Simulation summary

When Sc₂Se₃ [R3̄m, no. 166] is calculated with r²SCAN+rVV10, the exfoliation energy per unit area is 11.6 meV/Å², the per-atom exfoliation energy is 30 meV/atom, the exfoliation energy for a more favorable stacking order is 17.7 meV/Å² and the monolayer ionization energy is 6.68 eV.
When the (111) antiperovskite Mn₃CuN surface [Pm3̄m, no. 221] (terminated by a half layer of N over Mn₃Cu) is calculated with DFT (r2SCAN), the E_vac − EF is 4.64 eV.
We ran r²SCAN+rVV10 with HSE06 band edges on a Cl substitutional on Br (ClBr) in CsNb₄Br₁₁ [Pmma, no. 51] (Wyckoff site 4j, x = 0.09, y = 0.5, z = 0.22, optimal growth conditions for forming the defect) and found that its defect formation energy at the valence band maximum (q = 0) is 0.09 eV.
When a self-trapped hole in CdAlSbS [R3m] is calculated with r²SCAN+rVV10 (remark: no self-trapped carrier was found), the self-trapping energy EST is 0.00 eV.
When the N-S pair (NGe–SGe) in diamond-cubic Ge is calculated with hybrid DFT (HSE06), the complex binding energy (isolated defects minus complex) for N(Ge)× + S(Ge)• → (N(Ge)-S(Ge))• is 2.29 eV.
We ran hybrid DFT (HSE06) on a random alloy of CaAl₀.₂₅Lu₁.₇₅O₄ [Pnma, no. 62] and found that its theoretical electronic band gap is 5.40 eV.
When 1T-NbS₂ is calculated with r²SCAN+rVV10, the cell volume per atom is 19.4 Å³ per atom.
We ran DFT (r2SCAN) on the (10-10) surface of Fe2Si [P-62m] (ending in Fe over Si, Fe and Fe2Si) and found that its average surface stress (fxx + fyy)/2 (positive in tension) is 2.9 N/m.